Simulation summary

- Ir1 O1 Sc3 in Cmcm: r2SCAN magnetization M 0.00 μ_B/atom
- Ge2 O6 Sn1 in C2/c, start: r²SCAN: G₀W₀@r²SCAN minimum direct G0W0 band gap (r2SCAN starting point) 5.46 eV, minimum direct gap minus fundamental gap from G0W0 on top of r2SCAN 0.14 eV
- Co3 Li5 Ni1 O12 Si3 in Pc: r²SCAN+U ρ 3.66 g/cc
- F5 Mo2 Na1 O4(100) in Ama2: HSE06, as a correction to r²SCAN+rVV10 HSE06 ionisation potential (IP) 10.06 eV, electron affinity χ of the lowest-energy surface calculated with HSE06 5.57 eV
- As7 O20 Sb1(012) in P1: r²SCAN+rVV10 (remark: may be polar) γ_surf 1.37 J m⁻²
- La2(CN2)3 in R-3c: r2SCAN magnetization M 0.00 μ_B/atom
- zinc cyanamide in I-42d: a calculation of effective masses (r²SCAN on HSE06's structure, without spin-orbit coupling) separation ΔE between the top valence band and the next lower band at the hole band edge 0.30 eV
- cobalt(II) selenide in R3m: r2SCAN highest magnetic moment on any atom 1.18 Bohr magnetons, magnetisation μ_0M 0.00 T, absolute spin polarisation at the Fermi level 0.00 %, magnetic energy difference ΔE = E_other − E_FM (lowest-energy other order) -19 meV per magnetic atom
- Mg4 N20 Re1 Ti15 in P2/m: r2SCAN (remark: the magnetic order is undecided) highest magnetic moment on any atom 0.19 Bohr magnetons, magnetisation μ_0M 0.01 T, absolute spin polarisation at the Fermi level 1 %, magnetic energy difference ΔE = E_other − E_FM (lowest-energy other order) 0.0 meV per magnetic atom
- CsAs2S3 in Imm2, start: r²SCAN: G₀W₀@r²SCAN minimum direct G0W0 band gap (r2SCAN starting point) 3.46 eV, minimum direct gap minus fundamental gap from G0W0 on top of r2SCAN 0.17 eV
- orthorhombic bismuth metasilicate in Cmc2₁, neutral O monovacancy (V_{O}): r2SCAN net moment change per monovacancy (ΔM_vac) 0.00 Bohr magnetons
- BiCd2Te4 in R-3m: r²SCAN+rVV10 average volume per atom 35.6 A^3/atom